Calculated properties

[r2SCAN] Si₂Ti [Fddd, no. 70], C54-type structure, setting with b < a < c, sheared along [010] on the (001) plane, remaining stresses relaxed to zero: energy increase ΔE relative to the unsheared crystal at 21% shear strain = 209.5 meV per atom
[ωB97X-D3(BJ)] gaseous IrF2Cl⁻, doublet, anion of: chlorodifluoroiridium (remark: a ground state's spin is unsure): central atom–ligand distance d(Ir–F) = 1.940 angstrom, iridium–chlorine distance = 2.247 angstrom, chlorine–iridium–fluorine angle = 94 degrees, angle F-Ir-F = 172 degrees